| Crystal | Symmetry | Theory | Result |
|---|---|---|---|
| AlYCa2 | P4mm | r²SCAN | cell volume per atom 32.2 Å3/atom |
| Ba2SrLaS4 | P2/m | r2SCAN+rVV10 | heat of formation -2.44 eV per atom |
| AlHf4Ge | I422 | r²SCAN | zz component of the Hf electric-field-gradient tensor in its principal axis system -12.2 ×10²¹ V/m²; Hf quadrupolar asymmetry parameter ηQ 0.10; size of the Hf NMR quadrupolar coupling CQ 994 MHz; highest-frequency Hf NQR line 213 MHz; zz component of the Al electric-field-gradient tensor in its principal axis system 3.31 ×10²¹ V/m²; Al quadrupolar asymmetry parameter ηQ 0.00 |
| Tl2KAsCl6 | R-3 | r2SCAN+rVV10 | energy above the convex hull 39 meV atom⁻¹; cohesive energy 2.93 eV per atom; calculated density 4.15 g/cm^3; formation energy per atom including spin-orbit coupling -1.237 eV per atom |